Compound  Space group  Theory  Relative coherence contribution to the lattice thermal conductivity at 300 K (dispersion-corrected r2SCAN) [%]  κ$_{ph}$ anisotropy ratio (max/min, 300 K, r2SCAN-BTE)  Lowest directional κ$_{L}$ at 300 K (r2SCAN, phonon BTE) [W m⁻¹ K⁻¹]  r2SCAN+vdW average phonon linewidth-to-frequency ratio at 300 K [%]  Average lattice thermal conductivity at 300 K from the Boltzmann transport equation with r2SCAN [W m⁻¹ K⁻¹]
K$_{2}$Zn$_{5}$As$_{4}$  Cmcm, #63  Boltzmann equation in r²SCAN+rVV10  18.47  1.26  1.33  4.5  1.54
AgZnGaTe3  Cm  Boltzmann equation in r²SCAN+rVV10  2.15  1.36  2.55  2.2  2.94
CsNdCdTe$_{3}$  Cmcm, #63  Boltzmann equation in r²SCAN+rVV10  8.13  3.52  0.40  2.4  0.91
Ag$_{2}$HgSiTe$_{4}$  I$\bar{4}$, #82  Boltzmann equation in r²SCAN+rVV10  30.19  1.19  0.32  7.9  0.36